{"compound": "InGaZnO₄ in a low-density amorphous state at 4.75 g/cm³", "system": "Zn atom (bonded to 4 O; 3.33 Å from the defect) at interstitial H (charge -1; as a hydroxyl; nearest metals Ga at 2.4 Å, Zn at 2.6 Å, In at 2.8 Å, Zn at 3.3 Å and Zn at 3.4 Å)", "method": "r²SCAN", "remark": "not checked against measurements; a learned potential made the glass; metals trap two of the electrons, and in HSE06 such forms are almost never as stable as charge +1; includes a lasting rearrangement of the glass; without the cell's charged background, about 0.2 eV higher per unit of positive charge; with the core hole its sign may differ", "initial-state Zn 1s binding-energy shift (relative to its element's mean in the defect-free film) [eV]": -0.20, "initial-state Zn 1s binding-energy shift (relative to the same atom without the defect) [eV]": -0.04}